crystal	symmetry	case	method	net magnetic moment [μB per atom]
MoVS4	P-6m2, #187	-	TPSS	0.1
high-temperature clinopyroxene LiCrSi2O6	-	collinear AFM, moments changing sign from one (001) plane to the next	PBE+U	0.0
filled skutterudite LaFe4Sb12	-	-	DFT-PBEsol	0.0
Li4Fe3NiO8	R-3m, #166	-	DFT-r2SCAN	1.0